Calculated properties

transition state of the gas-phase protolysis RhCp(CO)2 + CH3CH2OH → Rh(CH3CH2O)(CO)2 + CpH, on the singlet potential energy surface; ωB97X-D3(BJ); unsigned imaginary frequency νi: 729 cm⁻¹; q_Hirshfeld (first reactant fragment): 0.13 e
the transition state of the gas-phase ligand exchange Rh(acac)(cod) + AlCl3 → Rh(cod)Cl + Al(acac)Cl2, singlet path, step 1 of 2; acac: acetylacetonate, cod: 1,5-cyclooctadiene; ωB97X-D3(BJ); unsigned imaginary frequency νi: 126 cm⁻¹; internuclear distance R(C–Al) of the additional bond between the two reactant fragments: 2.26 angstrom; Mayer bond order of the additional C–Al bond between the two reactants: 0.45; q_Hirshfeld (first reactant fragment): 0.33 e
the transition state of the gas-phase oxygen transfer Cu(acac) + N2O → CuO(acac) + N2, triplet path, step 2 of 2; acac: acetylacetonate; ωB97X-D3(BJ); unsigned imaginary frequency νi: 620 cm⁻¹; internuclear distance R(Cu–N) of the additional bond between the two reactant fragments: 2.53 angstrom; Mayer bond order of the additional Cu–N bond between the two reactants: 0.13; q_Hirshfeld (first reactant fragment): 0.42 e; summed atomic spin populations Σρ_spin of the reactant 1 fragment: 0.92
activated complex through which B(CH3)3 and GeH4 exchange ligands in the gas phase to form BH(CH3)2 and GeH3CH3, on the singlet potential energy surface; ωB97X-D3(BJ); unsigned imaginary frequency νi: 302 cm⁻¹; internuclear distance R(B–Ge) of the additional bond between the two reactant fragments: 2.34 angstrom; Mayer bond order of the additional B–Ge bond between the two reactants: 0.34; q_Hirshfeld (first reactant fragment): -0.14 e